{"formula": "HfH2F2 + SiH4 → HfH3F + SiH3F (gas-phase ligand exchange)", "xc": "CCSD(T)//ωB97X-D3(BJ)", "remark": "not checked against measurements", "298 K reaction enthalpy [kJ/mol]": 120.2}
{"formula": "bare m-ZrO2(001) surface", "case": "surface Zr atom (bonded to 5 O, and to S of the adsorbate; 0.8 Å below the adsorbate-free surface's top heavy atom) beside reacted EtSH (split into C2H5S (on Zr) and H (on O)), adsorbed at an areal density of 0.93/nm²", "xc": "PBEsol ΔSCF on r2SCAN+rVV10 geometries", "remark": "its lab check passed, but had no case like this; the surface is metastable, as it has a lower form; other products may be lower; less sure for a transition metal in a compound", "XPS chemical shift of Zr 3d5/2 from the substrate component [eV]": -0.20}